r2SCAN predicts that the (1 0 0) surface plane of tetragonal V<sub>3</sub>Si<sub>2</sub> [P4/mbm] (6.3 Å thick film) has a density of states within about 0.2 eV of the Fermi level of 1.041 states/eV per atom.
HSE06 gives the (10-10) surface of HfZr2Ru3 [P-3m1] (3.9 Å film) a density of states within about 0.2 eV of the Fermi level of 0.650 states/eV per atom.